- PtF₅* on Pt(111): detailed balance with unit sticking on optB88-vdW//rev-vdW-DF2 (remark: the same calculation in rev-vdW-DF2 missed its lab check on binding energies) log10 k_des (s⁻¹) at 200 °C -20.6, log10 k_des (s⁻¹) at 300 °C -13.9, log10 k_des (s⁻¹) at 400 °C -9.3